## Al0.67Si0.33O1.67 glass
r²SCAN results
remark: a learned potential made the glass
static relative permittivity: 7.02

## Sn0.7Al0.16W0.14O2.06 glass
r2SCAN+rVV10 results
remark: a learned potential made the glass
mass per unit volume: 6.258 g/cm^3
modulus of elasticity in tension: 122 GPa
⟨CN_cation⟩: 5.67
average bond distance: 2.011 angstrom
energy of formation: -2.00 eV/atom

## yttrium magnesium hafnium lanthanum oxynitride glass (Mg/(Y+Mg+Hf+La) = 0.31, Hf/(Y+Mg+Hf+La) = 0.26, La/(Y+Mg+Hf+La) = 0.06, N/(N+O) = 0.34)
r²SCAN results
remark: a learned potential made the glass
static relative permittivity: 19.5

## amorphous As13Ga13Ge5Te69
r²SCAN results
remark: a learned potential made the glass
static relative permittivity: 24.6

## Hf0.62Si0.25Zr0.13O2 glass
r2SCAN with HSE06's shift results
remark: a learned potential made the glass
theoretical band gap energy by the Tauc method: 5.54 eV
RI at 633 nm: 1.934

## Si0.34Ge0.29Al0.28P0.09O1.9 glass
r2SCAN with HSE06's shift results
remark: a learned potential made the glass
theoretical band gap energy by the Tauc method: 5.51 eV
RI at 633 nm: 1.542

## amorphous C60Si40 at 2.815 g/cm³
r²SCAN results
remark: a learned potential made the glass
static relative permittivity: 13.3

## amorphous Nb38La27Ge23Ti12 oxide
r²SCAN results
remark: a learned potential made the glass
static relative permittivity: 17.9